First-principles data

TaSn₂S₄Se₂ (#12), nanosheet, 1 layer / HSE06+D3(BJ) / work function: 5.41 eV
MgSnP (P4/nmm), (100) surface, 13.1 Å film / r²SCAN+SOC / work function: 4.19 eV
CoAl (cobalt aluminide) (#156), (112̄0)-oriented surface, 8.0 Å film / HSE06 hybrid DFT / work function: 4.18 eV
ZrNbSe₄ (#10), nanosheet, 2 layers / v2-sregTM / work function: 5.20 eV
InSnSe₃ (001) surface (#2), 21.6 Å film / DFT-LDA / work function: 5.41 eV
Rh₈In (100) surface (#139), 8.1 Å film / r2SCAN meta-GGA / work function: 4.30 eV
TaSiTe (#129), nanosheet, 1 layer / MS-PBEl / work function: 4.17 eV
Ni₂AgCuIn₈ (110) surface (#89), 4.6 Å film / HISS / work function: 4.24 eV
Hf2RuAu6 (C2/m), (001) surface, 12.4 Å film / DFT-LDA / work function: 4.60 eV
CrCo₅Ga₄ (110) surface (#123), 4.0 Å film / HSE06 hybrid DFT (remark: doubtful) / work function: 4.39 eV
YAgAl₄Ge₂ (101̄0) surface (#166), 4.9 Å film / r2SCAN meta-GGA / work function: 4.65 eV
TiNi₅ (010) surface (#65), 21.1 Å film / MS-PBEl / work function: 4.41 eV
Sc₃Zr (110) surface (#123), 11.3 Å film / HSEsol / work function: 2.90 eV
La₃Co₃Bi (0001) surface (#176), 6.3 Å film / GGA-PBEsol / work function: 3.05 eV
CsReCl6 (R-3), (11-20) surface, 14.0 Å film / r2SCAN meta-GGA / work function: 6.44 eV
SrPtGa₃ (100) surface (#63), 6.3 Å film / HSE06 hybrid DFT / work function: 3.97 eV
Au7Ag2 (P-31m), (0001) surface, 14.2 Å film / DFT-LDA (remark: doubtful) / work function: 5.24 eV
HfSn₄SSe₉, Cl substitutional on Se (Cl_Se) (site 2 of 9) in a sheet, 1 in 18 / AM05 (remark: doubtful) / work function: 5.27 eV
quaternary Heusler CrFeCoGe (110) surface, 8.0 Å film / GGA-PBEsol (remark: doubtful) / work function: 4.72 eV
Hf₂Au₃Cu, (110) thin film, about 7 Å thick, with Hg for the outermost Au / HSE06 hybrid DFT / work function: 4.34 eV
Sc₆As₅Se (010) surface (#12), 11.5 Å film / r2SCAN meta-GGA / work function: 3.98 eV
Mg₃PdIn, (001) thin film, about 9 Å thick (on the ordered crystal's own axes) / HSE06 hybrid DFT (remark: doubtful) / work function: 4.02 eV
Ti₆WAl₅ (010) surface (#65), 6.2 Å film / r2SCAN meta-GGA / work function: 4.43 eV
Au₅Cu, (010) thin film, about 8 Å thick ({11-20} on the underlying hexagonal axes), with Pd for the outermost Au / HSE06 hybrid DFT / work function: 4.91 eV
SrCa₂Ir (001) surface (#63), 9.2 Å film / r2SCAN meta-GGA / work function: 2.83 eV
MgIrAgIn (F-43m), (110) surface, 6.8 Å film / HSE06 hybrid DFT / work function: 4.32 eV
Sc₂Al₃Ge₂, (100) thin film, about 10 Å thick (on the ordered crystal's own axes) / mBEEF / work function: 4.17 eV
V₂Al₃ (110) surface (#213), 9.4 Å film / WC / work function: 3.99 eV
Ag₂ClF₂ (001) surface (#70), 4.7 Å film / r²SCAN+D3(BJ)-ATM / work function: 6.61 eV
LaRhSi (001) surface (#198), 6.3 Å film / HSE12s+SOC / work function: 3.32 eV
Fe₂PtNi (100) surface (#139), 7.3 Å film / r2SCAN meta-GGA / work function: 4.66 eV
Cs₂IrClBr₅ (100) surface (#107), 11.0 Å film / DFT-LDA / work function: 5.99 eV